Computed values

We ran PBEsol on C14 Laves phase Fe2Ti and found that its net magnetic moment μ is 0.37 μB per atom.
When Ag2Na3NiO4 (Pmn21) is calculated with PBE+U, the net magnetic moment μ is 0.00 μB per atom.
We ran LDA on LiNbO3-type MnO3Sn (remark: not the ground state) and found that its net magnetic moment μ is 0.99 μB per atom.
We ran PBE on FePtSr (Imma) and found that its net magnetic moment μ is 0.87 μB per atom.
We ran PBE+U on CrNa3O8V3 (C2/m) and found that its net magnetic moment μ is 0.13 μB per atom.
We ran PBEsol on NbO8TaV2 (C2/m) (+3% (100) biaxial strain) and found that its net magnetic moment μ is 0.32 μB per atom.
When CuFeP (P-62m) (under an applied pressure of 6 GPa) is calculated with WC, the net magnetic moment μ is 0.58 μB per atom.
We ran PW91 on CoFe (P-3m1) (remark: doubtful) and found that its net magnetic moment μ is 0.00 μB per atom. Experimentally, CoFe (CsCl type (B2), Pm-3m) has a saturation moment per atom of 2.35 μB (atomically ordered).
When Co (Fm-3m) is calculated with LDA, the net magnetic moment μ is 1.66 μB per atom. In the lab, it shows a saturation moment per atom of 1.7 μB (close-packed cubic).
When B3CrSc4 (P63/mmc) is calculated with PBE, the net magnetic moment μ is 0.00 μB per atom.
We ran PBE+U on AgInO6V2 (Cmcm) and found that its net magnetic moment μ is 0.00 μB per atom.
When Cl3I3Ti2 (Pm) ([010] axis strained uniaxially by +1.5%) is calculated with vdW-DF-cx, the net magnetic moment μ is 0.00 μB per atom.
When CMn2ReSn (P4/mmm) (+1% biaxial (001) strain at constant perpendicular cell length) is calculated with PBE, the net magnetic moment μ is 0.54 μB per atom.
We ran r²SCAN on GaO3Ti (R3c) and found that its net magnetic moment μ is 0.20 μB per atom.
When Fe2Ni3Pt3 (P4mm) (+2% biaxial (001) strain at constant perpendicular cell length) is calculated with PBEsol, the net magnetic moment μ is 1.16 μB per atom.
When Ag3BGd (Pm-3m) (constrained to the GdRh3B lattice) is calculated with revPBE, the net magnetic moment μ is 1.51 μB per atom.